[WC] LiTl3Ga3Bi (P4mm): volume = 24.0 Å³ per atom